Calculated properties

| crystal | case | functional | remark | result |
|---|---|---|---|---|
| SiCl3I(ads) → SiCl2I(ads) + Cl(ads) on tetragonal MoSi2(110) (Mo/Si termination) | - | optB88-vdW//rev-vdW-DF2 | the same calculation in rev-vdW-DF2 missed its lab check; the barrier may be too low, as DFT didn't follow the whole path | activation energy (Ea) relative to the adsorbed reactant state 0.31 eV; transition-state energy referenced to the vapour-phase reactant -2.01 eV |
| dissociation of adsorbed CHCF into adsorbed CCF and H on Ir(100) | - | optB88-vdW//rev-vdW-DF2 | the same calculation in rev-vdW-DF2 missed its lab check | activation energy (Ea) relative to the adsorbed reactant state 1.21 eV; transition-state energy referenced to the vapour-phase reactant -3.09 eV |
| Cp2MoH2(ads) → CpMoH2(ads) + Cp(ads) on Mo(110) with 11.4 O/nm² preadsorbed | in-plane cell area 1.75 nm² | rev-vdW-DF2 | this method missed its lab check on clean surfaces' barriers; an adsorbate's ring lies on the surface, and has nearly left its metal; the layer has a lower arrangement that the search missed; the barrier may be far too high, as the path may not begin at the reactant's lowest pose; the saddle has no imaginary mode on a rigid slab; the layer rearranges into a higher form than its reference, and a lower one may exist | activation energy (Ea) relative to the adsorbed reactant state 0.79 eV |
| the reaction WO2Cl2* → WO2Cl* + Cl* on Si-terminated tetragonal WSi2(112) precovered with 14.5 Si per nm² | 1.24 nm² cell | rev-vdW-DF2 | this method missed its lab check on clean surfaces' barriers; the surface itself rearranges; the search may have missed a lower arrangement of the layer | activation energy (Ea) relative to the adsorbed reactant state 0.34 eV |